First-principles data

Compound, System, Functional, Remark, Mean effective coordination number (ECoN) of Ga, Average Ga bond length [Å], Average atoms-in-molecules (AIM) charge on gallium [e], min. Ga–Ga pair distance [Å], Closest Ga-to-O-vacancy distance [Å], avg. bond-vector change (far from dopants) [Å]
unsupported 6-cation-layer (001) slab cleaved from ferroelectric o-Hf0.5Zr0.5O2 (Pca21), "P along c, Hf and Zr in alternate planes, 1×2 periodicity, 2 OH⁻ on the positive polar surface and 2 H⁺ on the negative polar surface, doping 2 Ga_Hf and 1 V_O per 53 Å², dopant sites in the central layers", r2SCAN+rVV10, not checked against measurements; the doped film is only metastable; includes a lasting rearrangement of the host, 4.45, 1.938, 1.94, 3.40, 2.27, 0.14